Relaxed structures from a DFT study of As on In's site at the P core of the 90° Shockley partial in InP (F-43m)

They can include metastable forms and reference structures, such as a clean host or a free molecule. Learned potentials proposed many of the starting structures, and made any amorphous part.

The defect in the dipole's cell (AsIn287P288), relaxed in r2SCAN:
576
Lattice="20.4103 -20.5032 0.021 22.9027 20.5032 -0.0398 0 0 16.707" pbc="T T T"
P 11.418 -10.665 0.022
P 18.666 -10.712 0.006
P 28.303 -7.265 0.001
P 21.173 -7.239 0.005
In 8.953 -6.365 0.016
In 23.566 -6.367 0
In 30.703 -6.433 0.023
P 30.782 -3.866 0.009
P 37.691 -3.932 -0.001
P 8.853 -3.81 0.014
P 23.708 -3.811 -0.004
In 3.964 -2.978 0.006
In 18.933 -2.985 -0.003
P 19.367 -0.451 -0.009
In 1.106 0.424 0.002
In 8.184 0.405 0.034
P 36.867 2.927 -0.007
P 22.073 2.992 -0.011
In 17.377 3.899 -0.006
In 24.488 3.868 -0.013
P 17.441 6.443 0.004
P 24.599 6.423 -0.006
P 31.884 6.364 0.039
In 19.831 7.282 -0.005
In 27.02 7.269 0
In 34.307 7.255 -0.007
P 12.645 9.788 -0.015
P 19.841 9.833 0.003
P 27.054 9.829 -0.006
In 15.04 10.623 0.031
In 22.236 10.694 -0.01
In 29.473 10.687 0.008
P 29.442 13.249 -0.015
P 22.183 13.251 -0.015
In 17.39 14.022 -0.004
In 24.588 14.105 -0.021
In 19.637 17.491 -0.032
P 3.531 -0.441 0.065
In 31.868 3.786 0.113
P 15.005 13.172 0.088
In 14.546 0.592 0.195
In 33.184 -3.089 0.289
P 33.931 -0.618 0.903
In 12.056 0.594 1.461
P 36.004 -0.633 1.745
P 12.756 -3.718 1.928
P 22.271 -10.679 2.041
In 12.676 -6.296 2.029
P 30.052 -0.497 2.005
In 40.845 0.445 2.04
In 25.39 0.451 1.99
P 11.424 3.038 2.012
In 6.754 3.894 2.031
In 13.786 3.94 2.046
In 9.063 7.279 2.028
In 23.224 17.51 2.049
P 22.838 20.056 2.046
P 17.62 -17.511 2.088
In 20.032 -16.655 2.095
P 19.906 -14.101 2.093
P 27.08 -14.061 2.067
In 15.027 -13.267 2.097
In 22.31 -13.247 2.078
P 15.034 -10.688 2.094
P 29.446 -10.681 2.077
In 31.857 -9.903 2.088
In 10.216 -9.76 2.116
In 17.465 -9.831 2.089
In 24.68 -9.812 2.073
P 31.843 -7.363 2.093
P 17.527 -7.263 2.094
P 24.723 -7.258 2.085
P 10.234 -7.174 2.103
In 19.953 -6.402 2.087
In 27.124 -6.419 2.086
P 27.23 -3.86 2.075
P 5.223 -3.815 2.106
P 20.102 -3.84 2.098
In 36.513 -3.145 2.103
In 22.525 -2.961 2.08
In 29.625 -3.038 2.094
In 7.647 -2.913 2.141
In 15.283 -2.929 2.058
P 15.908 -0.442 2.116
P 22.949 -0.421 2.059
In 4.782 0.429 2.131
In 18.281 0.425 2.107
P 4.39 2.976 2.071
P 18.508 2.983 2.082
P 25.71 2.997 2.063
In 35.541 3.721 2.08
In 28.164 3.828 2.073
In 20.899 3.855 2.083
P 35.505 6.317 2.069
P 21.005 6.412 2.085
P 28.244 6.395 2.082
P 13.839 6.474 2.081
In 30.677 7.243 2.132
In 16.244 7.261 2.093
In 23.404 7.282 2.084
P 16.243 9.807 2.115
P 23.436 9.841 2.082
P 30.707 9.824 2.096
In 18.634 10.66 2.093
In 25.847 10.7 2.082
P 18.584 13.213 2.094
P 25.812 13.261 2.072
In 20.97 14.084 2.076
In 28.229 14.129 2.077
P 20.836 16.641 2.058
In 34.224 -6.543 2.222
P 7.236 -0.376 2.252
P 33.032 2.885 2.251
P 34.165 -4.005 2.41
In 32.353 0.416 2.651
P 12.32 -0.418 3.853
In 28.832 0.43 4.038
In 37.083 0.425 3.991
In 11.647 -2.883 4.088
P 26.448 -0.437 4.129
P 39.561 -0.44 4.057
P 14.923 2.972 4.119
P 36.847 2.969 4.149
P 7.873 3.105 4.142
In 39.286 3.837 4.13
In 10.265 3.938 4.11
P 10.254 6.481 4.119
P 24.437 16.649 4.142
In 19.637 17.524 4.134
P 21.226 -17.521 4.181
In 23.625 -16.658 4.182
P 16.273 -14.106 4.179
P 23.499 -14.101 4.172
In 18.694 -13.251 4.179
In 25.895 -13.248 4.169
P 11.419 -10.678 4.196
P 18.675 -10.691 4.174
P 25.842 -10.695 4.166
In 28.243 -9.873 4.167
In 13.833 -9.767 4.172
In 21.084 -9.827 4.155
P 21.144 -7.27 4.171
P 28.249 -7.33 4.175
P 13.865 -7.182 4.15
In 30.661 -6.595 4.187
In 16.318 -6.368 4.178
In 23.548 -6.399 4.172
In 9.033 -6.234 4.194
P 30.642 -4.071 4.166
P 37.702 -3.906 4.205
P 16.435 -3.804 4.189
P 23.688 -3.843 4.166
P 9.067 -3.629 4.199
In 3.938 -2.989 4.184
In 18.901 -2.962 4.178
In 26.093 -2.984 4.161
P 3.536 -0.447 4.174
P 19.365 -0.431 4.236
In 1.133 0.432 4.151
In 14.717 0.399 4.193
In 21.794 0.441 4.178
P 29.357 2.949 4.184
P 22.088 2.992 4.166
In 17.311 3.83 4.162
In 24.505 3.86 4.155
P 17.407 6.389 4.18
P 24.616 6.422 4.165
P 31.878 6.353 4.244
In 19.801 7.249 4.173
In 34.308 7.239 4.164
In 12.651 7.286 4.168
In 27.035 7.284 4.166
P 12.638 9.826 4.175
P 19.827 9.805 4.177
P 27.081 9.852 4.165
In 15.048 10.611 4.211
In 22.221 10.677 4.171
In 29.503 10.736 4.175
P 22.174 13.235 4.163
P 29.511 13.317 4.159
In 17.392 14.041 4.189
In 24.576 14.094 4.157
In 31.849 3.774 4.333
P 15.025 13.151 4.265
In 8.359 0.587 4.381
In 32.928 -3.127 4.489
P 32.254 -0.637 5.129
In 10.845 0.587 5.652
P 30.176 -0.632 5.948
P 36.121 -0.503 6.137
In 40.817 0.432 6.147
In 29.584 -3.126 6.239
In 25.361 0.462 6.246
P 11.429 3.037 6.175
In 20.889 3.842 6.25
In 13.82 3.855 6.222
In 28.129 3.858 6.245
P 13.833 6.412 6.239
In 9.062 7.275 6.22
P 25.803 13.243 6.243
In 20.971 14.093 6.248
In 28.218 14.107 6.241
P 20.833 16.652 6.225
In 23.221 17.522 6.227
P 22.847 20.072 6.193
P 17.597 -17.519 6.261
In 20.016 -16.663 6.267
P 19.9 -14.105 6.27
P 27.076 -14.063 6.272
In 15.071 -13.221 6.268
In 22.308 -13.248 6.265
P 15.054 -10.655 6.256
P 22.271 -10.689 6.253
P 29.443 -10.681 6.259
In 31.849 -9.881 6.288
In 10.217 -9.764 6.282
In 17.482 -9.815 6.263
In 24.671 -9.829 6.256
P 17.533 -7.256 6.255
P 24.707 -7.274 6.263
P 31.843 -7.34 6.3
P 10.234 -7.178 6.279
In 19.956 -6.405 6.261
In 27.109 -6.449 6.265
In 12.675 -6.299 6.263
P 27.191 -3.895 6.261
P 5.202 -3.844 6.263
P 20.108 -3.849 6.254
P 12.744 -3.715 6.269
In 36.506 -3.051 6.276
In 22.53 -2.974 6.257
In 7.614 -2.919 6.264
In 15.251 -2.914 6.3
P 6.99 -0.432 6.314
P 22.956 -0.436 6.262
In 4.622 0.426 6.297
In 18.122 0.432 6.309
P 4.378 2.985 6.257
P 18.484 2.978 6.256
P 25.691 3.006 6.254
In 35.636 3.845 6.279
In 6.753 3.889 6.256
P 20.999 6.402 6.258
P 28.233 6.417 6.263
P 35.556 6.405 6.254
In 16.227 7.243 6.27
In 23.402 7.269 6.252
In 30.663 7.269 6.308
P 16.239 9.793 6.297
P 23.433 9.828 6.256
P 30.701 9.842 6.271
In 18.632 10.646 6.265
In 25.844 10.684 6.252
P 18.592 13.198 6.266
In 34.235 -6.533 6.368
P 15.662 -0.377 6.417
P 33.217 2.94 6.432
P 34.19 -3.988 6.486
In 33.843 0.464 6.823
P 10.572 -0.436 8.028
In 29.13 0.437 8.192
In 37.359 0.403 8.169
In 25.89 -13.2 8.346
P 25.865 -10.65 8.349
In 28.271 -9.821 8.345
P 13.897 -7.23 8.328
P 16.488 -3.843 8.345
P 23.696 -3.836 8.349
In 26.102 -2.959 8.343
In 11.272 -2.903 8.26
P 19.367 -0.453 8.345
P 39.744 -0.455 8.28
P 26.645 -0.431 8.26
In 21.769 0.442 8.329
P 36.876 2.936 8.346
P 7.929 2.983 8.322
P 22.072 2.991 8.342
P 29.392 2.978 8.311
P 15.001 3.105 8.334
In 10.291 3.893 8.274
In 17.376 3.901 8.348
In 24.488 3.867 8.34
In 39.29 3.853 8.324
P 10.25 6.441 8.3
P 24.599 6.422 8.347
In 12.652 7.246 8.325
In 19.831 7.283 8.349
In 34.307 7.254 8.347
P 12.644 9.788 8.339
P 27.053 9.829 8.348
In 22.236 10.694 8.344
P 29.442 13.249 8.339
P 22.183 13.251 8.338
In 17.39 14.023 8.35
In 24.588 14.106 8.332
P 24.455 16.662 8.315
In 19.638 17.492 8.322
P 21.215 -17.522 8.357
In 23.612 -16.656 8.361
P 16.278 -14.092 8.361
P 23.505 -14.095 8.356
In 18.699 -13.239 8.36
P 11.419 -10.666 8.376
P 18.675 -10.678 8.358
In 13.846 -9.799 8.352
In 21.091 -9.824 8.355
P 21.139 -7.263 8.356
P 28.302 -7.266 8.354
In 8.954 -6.364 8.37
In 16.338 -6.396 8.35
In 23.547 -6.397 8.353
In 30.702 -6.433 8.376
P 30.781 -3.866 8.363
P 37.692 -3.932 8.352
P 8.852 -3.81 8.368
In 3.964 -2.977 8.359
In 18.933 -2.987 8.35
P 3.53 -0.44 8.419
In 1.106 0.427 8.355
In 8.183 0.408 8.387
P 17.44 6.444 8.357
P 31.883 6.362 8.393
In 27.019 7.268 8.353
P 19.841 9.833 8.357
In 15.038 10.623 8.385
In 29.472 10.687 8.361
P 15.005 13.172 8.441
In 14.546 0.591 8.549
In 31.866 3.783 8.467
In 33.184 -3.089 8.642
P 33.932 -0.617 9.255
In 12.056 0.594 9.814
P 36.004 -0.63 10.096
P 12.756 -3.718 10.281
In 25.389 0.448 10.344
P 17.621 -17.508 10.442
In 20.033 -16.649 10.447
P 19.91 -14.096 10.445
P 27.076 -14.058 10.42
In 22.316 -13.239 10.446
P 15.038 -10.686 10.448
P 29.442 -10.68 10.43
In 31.854 -9.903 10.441
In 17.466 -9.825 10.45
In 24.68 -9.82 10.444
P 31.844 -7.363 10.445
P 24.721 -7.265 10.439
In 19.947 -6.406 10.447
In 27.12 -6.421 10.438
In 12.677 -6.296 10.384
P 27.228 -3.862 10.43
In 22.525 -2.966 10.434
In 29.624 -3.039 10.448
In 15.283 -2.93 10.412
P 30.052 -0.498 10.36
P 22.949 -0.426 10.411
In 40.845 0.447 10.392
P 4.388 2.979 10.423
P 11.424 3.038 10.365
P 18.507 2.983 10.435
P 25.709 2.995 10.415
In 35.544 3.722 10.433
In 28.163 3.827 10.426
In 6.752 3.897 10.384
In 13.786 3.939 10.399
In 20.898 3.856 10.436
P 35.507 6.319 10.422
P 21.005 6.412 10.438
P 28.243 6.394 10.435
P 13.839 6.474 10.434
In 9.06 7.28 10.382
In 16.243 7.261 10.446
In 23.404 7.282 10.437
P 23.436 9.841 10.435
P 30.706 9.824 10.449
In 18.634 10.66 10.447
In 25.847 10.7 10.435
P 18.585 13.213 10.447
P 25.813 13.261 10.425
In 20.97 14.085 10.429
In 28.229 14.129 10.43
P 20.837 16.641 10.411
In 23.224 17.51 10.402
P 22.838 20.056 10.399
In 15.03 -13.265 10.452
P 22.28 -10.681 10.453
In 10.215 -9.76 10.469
P 17.521 -7.259 10.454
P 10.234 -7.174 10.456
P 5.223 -3.814 10.459
P 20.102 -3.845 10.451
In 36.514 -3.143 10.455
In 7.647 -2.913 10.494
P 15.908 -0.443 10.47
In 4.782 0.432 10.483
In 18.28 0.426 10.46
In 30.676 7.243 10.485
P 16.243 9.807 10.468
In 34.224 -6.543 10.575
P 7.235 -0.375 10.605
P 33.033 2.885 10.604
P 34.166 -4.003 10.763
In 32.354 0.416 11.005
P 12.32 -0.418 12.207
In 37.083 0.426 12.345
In 11.647 -2.883 12.441
P 39.561 -0.44 12.409
In 28.832 0.43 12.392
P 21.226 -17.521 12.533
In 23.625 -16.659 12.537
P 16.273 -14.106 12.534
P 23.5 -14.103 12.536
In 18.694 -13.251 12.531
In 25.896 -13.249 12.527
P 11.42 -10.678 12.547
P 18.677 -10.691 12.535
P 25.843 -10.696 12.534
In 28.244 -9.873 12.524
In 13.834 -9.767 12.526
In 21.086 -9.828 12.55
P 21.144 -7.271 12.533
P 28.249 -7.33 12.527
P 13.866 -7.182 12.506
In 30.661 -6.595 12.54
In 16.319 -6.368 12.542
In 23.548 -6.399 12.525
In 9.033 -6.234 12.547
P 30.643 -4.07 12.519
P 16.435 -3.804 12.544
P 23.688 -3.843 12.521
In 3.938 -2.99 12.537
In 18.901 -2.963 12.532
In 26.093 -2.984 12.516
P 3.536 -0.447 12.527
P 26.448 -0.437 12.483
In 1.133 0.431 12.503
In 14.717 0.399 12.546
In 21.794 0.441 12.529
P 29.357 2.949 12.537
P 14.923 2.971 12.472
P 22.088 2.991 12.518
P 36.847 2.969 12.503
P 7.874 3.105 12.493
In 17.311 3.83 12.515
In 39.287 3.837 12.484
In 10.265 3.938 12.463
In 24.504 3.86 12.507
P 17.407 6.389 12.533
P 24.616 6.422 12.518
P 10.254 6.481 12.471
In 19.801 7.249 12.526
In 34.308 7.239 12.517
In 12.652 7.286 12.521
In 27.035 7.284 12.519
P 12.639 9.826 12.527
P 19.827 9.805 12.53
P 27.081 9.852 12.518
In 22.221 10.677 12.524
In 29.503 10.736 12.528
P 22.174 13.235 12.517
P 29.511 13.317 12.512
In 17.393 14.041 12.542
In 24.576 14.094 12.511
P 24.437 16.648 12.495
In 19.637 17.524 12.486
P 37.702 -3.906 12.557
P 9.067 -3.629 12.552
P 19.365 -0.432 12.587
P 31.878 6.353 12.597
In 15.048 10.611 12.564
P 15.025 13.151 12.618
In 8.359 0.587 12.734
In 31.849 3.774 12.686
In 32.928 -3.126 12.842
P 32.256 -0.636 13.48
In 10.845 0.588 14.005
P 30.178 -0.63 14.303
P 36.12 -0.506 14.489
In 40.816 0.429 14.499
P 11.43 3.037 14.528
P 22.847 20.071 14.546
P 17.596 -17.522 14.615
In 20.016 -16.668 14.619
P 19.896 -14.111 14.623
P 27.08 -14.067 14.625
In 22.303 -13.259 14.632
In 15.069 -13.222 14.623
P 15.052 -10.656 14.61
P 29.448 -10.681 14.612
In 31.852 -9.88 14.641
In 10.218 -9.764 14.635
In 17.483 -9.822 14.625
In 24.674 -9.821 14.626
P 17.541 -7.261 14.616
P 24.709 -7.268 14.618
P 10.234 -7.178 14.632
In 19.964 -6.403 14.623
In 27.113 -6.447 14.617
In 12.675 -6.299 14.617
P 27.193 -3.893 14.616
P 5.202 -3.844 14.616
P 20.109 -3.846 14.608
P 12.744 -3.715 14.623
In 29.586 -3.124 14.592
In 36.505 -3.053 14.629
In 22.53 -2.97 14.611
In 7.614 -2.92 14.618
P 22.956 -0.432 14.614
In 4.622 0.423 14.65
In 25.361 0.465 14.599
P 4.38 2.981 14.609
P 18.485 2.977 14.608
P 25.691 3.009 14.607
In 20.889 3.841 14.602
In 35.635 3.844 14.632
In 6.755 3.885 14.61
In 13.82 3.855 14.575
In 28.13 3.859 14.598
P 13.833 6.412 14.591
P 20.999 6.402 14.611
P 28.233 6.418 14.616
P 35.554 6.404 14.607
In 16.228 7.243 14.623
In 9.065 7.274 14.573
In 23.402 7.268 14.605
P 23.433 9.828 14.609
P 30.702 9.843 14.624
In 18.632 10.646 14.619
In 25.844 10.684 14.606
P 18.592 13.198 14.62
P 25.803 13.243 14.597
In 20.971 14.092 14.602
In 28.218 14.106 14.594
P 20.832 16.652 14.579
In 23.221 17.521 14.58
P 22.267 -10.691 14.663
P 31.843 -7.339 14.653
In 34.235 -6.533 14.721
In 15.252 -2.913 14.654
P 6.991 -0.433 14.668
In 18.123 0.431 14.661
In 30.664 7.27 14.661
P 16.239 9.793 14.65
P 34.189 -3.989 14.839
P 15.662 -0.376 14.77
P 33.216 2.939 14.785
In 33.843 0.464 15.177
P 10.574 -0.436 16.381
In 29.135 0.442 16.544
In 37.356 0.397 16.523
In 11.272 -2.903 16.613
P 39.743 -0.456 16.633
P 26.651 -0.419 16.613
In 10.292 3.892 16.628
P 21.215 -17.524 16.71
In 23.614 -16.666 16.714
P 16.265 -14.107 16.715
P 23.514 -14.105 16.71
In 18.686 -13.263 16.714
In 25.897 -13.206 16.699
P 25.877 -10.656 16.702
In 13.845 -9.8 16.706
As 21.081 -9.815 16.707
In 28.281 -9.82 16.699
P 13.898 -7.23 16.681
In 16.339 -6.397 16.703
P 16.489 -3.843 16.699
In 26.112 -2.943 16.697
In 21.769 0.444 16.683
P 7.931 2.981 16.676
P 29.394 2.983 16.665
P 15.001 3.105 16.688
In 39.281 3.84 16.678
P 10.252 6.44 16.654
In 12.654 7.246 16.679
P 24.454 16.661 16.668
